Computed values

With hybrid DFT (HSE06), we obtain for CN at an sulfur site in freestanding monolayer 2H-MoS2 a ground-state charge for electron chemical potential at midgap of 0.00 e, a most positive thermodynamically stable charge of 1 e and a lower limit of the stable charge-state range of -1 e.

With r²SCAN-D4//ωB97X-D3(BJ), we obtain for the electron-attachment-induced cleavage of vapor-phase GaHBr into neutral GaH and the atomic bromine anion (remark: not checked against measurements) an E_th (thermochemical, 0 K) of -0.67 eV.

With HSE06 on r²SCAN geometries, we obtain for an In atom (bonded to 5 O; 3.26 Å from the defect) at an O vacancy holding two H (charge 0; as two H on metals; the missing O was bonded to 3 In; nearest metals In at 1.9 Å, In at 2.2 Å, In at 2.3 Å, Zn at 2.9 Å and Zn at 3.2 Å) in amorphous 4:2:3 indium-gallium-zinc oxide (remark: such values missed their lab check, which had only other elements; a learned potential made the glass) a ¹¹⁵In NMR quadrupolar coupling parameter C_Q of -94 MHz.

Calculations on the clean Ag(111) surface after uptake of 6.9 I atoms/nm² (periodic surface cell, 0.86 nm² in area) with r²SCAN+rVV10 (remark: a rebuilt layer, which a real surface needn't reach; this method missed its lab check on level shifts) yield a work function Φ of 5.55 eV and a work function change relative to the unmodified surface of 1.05 eV.